Calculated properties

formula	symmetry	case	observed	theory	remark	result
HfSr2Se4	I4/mmm	-	-	r2SCAN meta-GGA	doubtful	effective mass of electrons 0.23 m_e
Al2Cd3O6	R3m	-	-	GGA-PBEsol	-	enthalpy of formation -1.77 eV atom⁻¹
NiCoSi4	Pmmn	-	-	r2SCAN meta-GGA	-	cell volume per atom 12.6 A^3/atom
CuLuSb2	P4/nmm	-	-	r2SCAN+SOC	-	D(E) averaged from about 0.2 eV below to about 0.2 eV above EF 0.291 states/eV per atom
PtRh2V3	P4/mmm	-	-	MACE-MPA-0 (machine-learned potential)	-	Voigt–Reuss–Hill shear modulus 102.6 GPa; isotropic Young's modulus in the Voigt–Reuss–Hill (VRH) scheme 267.2 GPa; single-crystal elastic constant C11 407.6 GPa; single-crystal elastic constant C12 94.65 GPa; single-crystal elastic constant C13 159.6 GPa; single-crystal elastic constant C33 383.0 GPa
MoTi	Fd-3m	-	-	EAM (force field)	-	bulk elastic modulus 158 GPa
InLaTeSe	R3m	-	-	SevenNet-0 (machine-learned potential)	-	single-crystal elastic constant C44 13.51 GPa; Hill-averaged Poisson ratio 0.308; speed of sound (longitudinal, polycrystalline) 2.838 km/s; aggregate shear-wave velocity VS 1.494 km/s; Debye temperature (elastic) 153.0 K
HfFeMnGe2	I-4m2	-	-	GGA-PBEsol	-	single-crystal elastic constant C11 228.0 GPa; single-crystal elastic constant C12 148.5 GPa; single-crystal elastic constant C13 130.7 GPa; single-crystal elastic constant C33 241.8 GPa; single-crystal elastic constant C44 72.41 GPa; Hill-averaged Poisson ratio 0.331
RhLi2Cs2O4	Immm	+2% biaxial strain in the (001) plane	-	HSE06 hybrid DFT	-	magnetic moment 0.11 μ_B/atom
PbZnTe2	R3m	+1% biaxial strain in the (0001) plane	-	HSE06+D3	-	cell volume per atom 35.5 A^3/atom
Sc6Sb4SeS	C2	-	-	PET-MAD-S 1.6 (machine-learned potential)	-	enthalpy of formation -1.40 eV atom⁻¹
WC-type vanadium carbide	-	-	VC (cubic, Fm-3m): Poisson's ratio = 0.22	r2SCAN meta-GGA	-	single-crystal elastic constant C12 156.8 GPa; single-crystal elastic constant C13 147.7 GPa; single-crystal elastic constant C33 726.6 GPa; single-crystal elastic constant C44 121.8 GPa; largest single-site spin moment (m_max) 0.785 μB; Hill-averaged Poisson ratio 0.264